Simulation summary

Formula	Space group	Functional	Result
tetragonal CePdSb₂	No. 129	DFT-r2SCAN	Ce spin moment magnitude (with SOC) 0.92 μ_B
orthorhombic Np₂ClF₆	No. 71	r2SCAN+U	Np spin moment magnitude (with SOC) 2.90 μ_B; net μ_spin (SOC) 6.74 μB per formula unit
orthorhombic KZnNpS₃	No. 63	r2SCAN+rVV10	Np spin moment magnitude (with SOC) 3.50 μ_B; net μ_spin (SOC) 3.87 μB per formula unit
monoclinic Zr₄TiTe₈	No. 12	r2SCAN+rVV10	Ti spin moment magnitude (with SOC) 0.85 μ_B
rhombohedral Sr₃PtO₆	No. 148	DFT-r2SCAN	O spin moment magnitude (with SOC) 0.12 μ_B; net μ_spin (SOC) 1.46 μB per formula unit
triclinic TlAg₂MoBr₈	No. 2	r2SCAN+U+rVV10	Mo spin moment magnitude (with SOC) 2.29 μ_B
cubic FrMn₂F₆	No. 227	r2SCAN+U	Mn spin moment magnitude (with SOC) 3.87 μ_B; net μ_spin (SOC) 9.00 μB per formula unit
monoclinic Rh₂Pt₈Ag	No. 12	DFT-r2SCAN	Rh spin moment magnitude (with SOC) 0.77 μ_B; Pt spin moment magnitude (with SOC) 0.21 μ_B; net μ_spin (SOC) 3.14 μB per formula unit
tetragonal CuCmOTe	No. 129	DFT-r2SCAN	magnitude of the Cm spin magnetic moment with spin-orbit coupling 6.18 μ_B
tetragonal Fe₅Pt₄	No. 139	DFT-r2SCAN	Fe spin moment magnitude (with SOC) 3.21 μ_B; Pt spin moment magnitude (with SOC) 0.36 μ_B; net μ_spin (SOC) 16.81 μB per formula unit
tetragonal Cs₄U(SCN)₈	No. 85	r2SCAN+rVV10	U spin moment magnitude (with SOC) 1.60 μ_B; net μ_spin (SOC) 1.89 μB per formula unit
orthorhombic UBC	No. 63	DFT-r2SCAN	U spin moment magnitude (with SOC) 0.80 μ_B
trigonal K₃HgNp₂O₉	No. 164	DFT-r2SCAN	Np spin moment magnitude (with SOC) 0.47 μ_B
trigonal AgIrTeO₆	No. 163	DFT-r2SCAN	Ir spin moment magnitude (with SOC) 0.56 μ_B
trigonal TlMnPuBr₆	No. 163	r2SCAN+U	Mn spin moment magnitude (with SOC) 4.57 μ_B; Pu spin moment magnitude (with SOC) 4.65 μ_B
cubic NiPtZn₂	No. 225	DFT-r2SCAN	Ni spin moment magnitude (with SOC) 0.35 μ_B; net μ_spin (SOC) 0.38 μB per formula unit
monoclinic Fe₂Ni₃Ir	No. 11	DFT-r2SCAN	Fe spin moment magnitude (with SOC) 3.14 μ_B; Ni spin moment magnitude (with SOC) 0.83 μ_B; Ir spin moment magnitude (with SOC) 0.70 μ_B; net μ_spin (SOC) 9.08 μB per formula unit
tetragonal NpBe₂Si₂	No. 129	DFT-r2SCAN	Np spin moment magnitude (with SOC) 3.34 μ_B; net μ_spin (SOC) 3.77 μB per formula unit
orthorhombic Mg₆ZrSn	No. 38	DFT-r2SCAN	Zr spin moment magnitude (with SOC) 0.47 μ_B
rhombohedral K₂NaVI₆	No. 148	r2SCAN+U+rVV10	V spin moment magnitude (with SOC) 2.02 μ_B; net μ_spin (SOC) 2.01 μB per formula unit
monoclinic V₂Sb(PO₄)₃	No. 15	r2SCAN+U	V spin moment magnitude (with SOC) 1.51 μ_B
orthorhombic LaTi₂Sn	No. 63	DFT-r2SCAN	La spin moment magnitude (with SOC) 0.24 μ_B; net μ_spin (SOC) 0.86 μB per formula unit
trigonal SrCuTeO₆	No. 149	DFT-r2SCAN	Cu spin moment magnitude (with SOC) 0.46 μ_B
rhombohedral K₂FeTeO₆	No. 166	r2SCAN+U	Fe spin moment magnitude (with SOC) 3.74 μ_B; O spin moment magnitude (with SOC) 0.12 μ_B
kagome FeSn	P6/mmm	DFT-r2SCAN	Fe spin moment magnitude (with SOC) 2.59 μ_B; net μ_spin (SOC) 2.36 μB per formula unit
cubic Sr₆UO₈	No. 225	r2SCAN+U	U spin moment magnitude (with SOC) 1.53 μ_B; net μ_spin (SOC) 1.90 μB per formula unit
rhombohedral BiNpCl₆	No. 148	r2SCAN+rVV10	Np spin moment magnitude (with SOC) 3.51 μ_B; net μ_spin (SOC) 3.85 μB per formula unit
rhombohedral Cs₂RuTe₃O₁₂	No. 166	DFT-r2SCAN	Ru spin moment magnitude (with SOC) 1.14 μ_B
monoclinic MnIF₂	No. 12	r2SCAN+U+rVV10	Mn spin moment magnitude (with SOC) 4.27 μ_B; net μ_spin (SOC) 5.00 μB per formula unit
CsKWF6	P-31c	r2SCAN+U	W spin moment magnitude (with SOC) 0.92 μ_B; net μ_spin (SOC) 1.93 μB per formula unit
CuRuI6	C2/m	r2SCAN+U+rVV10	Ru spin moment magnitude (with SOC) 0.79 μ_B
monoclinic Cs₂NpBr₄F₂	No. 12	r2SCAN+U	Np spin moment magnitude (with SOC) 2.40 μ_B; net μ_spin (SOC) 2.87 μB per formula unit